PBEsol gives WMoN2 [R3] (remark: without LO-TO splitting) an ω$_{max}$(Γ) of 637 cm-1.

PBE+D3(BJ) predicts that tetragonal ordered In$_{0.5}$Al$_{0.5}$Sb [P$\bar{4}$m2, no. 115] (+0.5% uniaxial strain along [100]) (remark: without LO-TO splitting) has an ω$_{max}$(Γ) of 312 cm-1.

PET-OMAD-S (machine-learned potential) predicts that CuPt-ordered InGaAs2 [R3m] (-0.5% biaxial strain in the (0001) plane) (remark: without LO-TO splitting) has an ω$_{max}$(Γ) of 241 cm-1.

PET-OMat-S (machine-learned potential) gives trigonal LiIn$_{2}$H$_{6}$ [P321, no. 150] (remark: without LO-TO splitting) an ω$_{max}$(Γ) of 1101 cm-1.